DFT results

Within r²SCAN+rVV10, the (0001) surface of beta-As2Te3 (space group R-3m) (ending in Te over As) is found to have a work of cleavage of 22.9 meV/Å^2 and a direction-averaged surface stress (tensile positive) of 0.3 N/m.

A silicon vacancy defect in Li3NaSiO4 (space group I41/a) was studied in r²SCAN with HSE06 band edges (remark: further charges may be stable), where its E(+2/+3) - E_VBM equals 0.02 eV, its E_CBM - E(+2/+3) equals 6.45 eV, its E(+1/+2) - E_VBM equals 1.42 eV, its E_CBM - E(+1/+2) equals 5.06 eV, its E(0/+1) - E_VBM equals 1.93 eV and its E_CBM - E(0/+1) equals 4.54 eV.